Calculated properties

| compound | space group | case | theory | PBE band gap [eV] | observed |
|---|---|---|---|---|---|
| LiZn2GaO4 | Pc | compare: mixture | PBE | 1.90 | - |
| zinc-blende HgSe | F-43m | compare: structure | PBE | 0.00 | band gap 0.0 eV (zero-gap material) |
| ThRu3Si2 | P6/mmm | compare: mixture | PBE | 0.00 | - |